Simulation summary

ωB97M-V//ωB97X-D3(BJ) run on precursor complex in the gas-phase ligand metathesis of InH(CH₃)₂ with BH₃ giving InH₂(CH₃) and BH₂CH₃, spin multiplicity 1 (remark: not checked against measurements) finished: relative enthalpy ΔH at 298 K (isolated reactants taken as zero) = -139.0 kJ mol⁻¹
transition-state theory with Eckart tunneling on PBE0-D3(BJ)//ωB97X-D3(BJ) run on the gas-phase protolysis NiCl2 + HBr → NiBrCl + HCl (remark: the same calculation in ωB97M-V missed its lab check on rates; overstated, as the saddle lies below the reactants) finished: log10 k at 100 °C (high-pressure limit, k in cm³ molecule⁻¹ s⁻¹) = -9.5, log10 k at 200 °C (high-pressure limit, k in cm³ molecule⁻¹ s⁻¹) = -9.5, log10 k at 300 °C (high-pressure limit, k in cm³ molecule⁻¹ s⁻¹) = -9.5, log10 k at 400 °C (high-pressure limit, k in cm³ molecule⁻¹ s⁻¹) = -9.5
ωB97M-V//ωB97X-D3(BJ) run on gas-phase conversion of SiH₃CH₃ to SiH₄ via protonolysis by H₂ with release of CH₄ finished: heat of reaction ΔH at 298 K = -16.7 kJ mol⁻¹, reaction Gibbs free energy (T = 100 °C, p = 1 bar) = -18.6 kJ mol⁻¹, reaction Gibbs free energy (T = 200 °C, p = 1 bar) = -18.5 kJ mol⁻¹, reaction Gibbs free energy (T = 300 °C, p = 1 bar) = -18.0 kJ mol⁻¹, reaction Gibbs free energy (T = 400 °C, p = 1 bar) = -17.3 kJ mol⁻¹
PBEsol ΔSCF on r²SCAN geometries run on monoclinic HfO2 (P21/c), Sn on Hf's site next to interstitial Li, charge -1, atom: Sn with 7 O at 2.07 to 2.66 Å and 1 Li at 2.65 Å, part of the defect (remark: such values missed their lab check, which had only other elements) finished: Sn 3d XPS chemical shift vs. Sn on the Hf site (q = 0) = -1.95 eV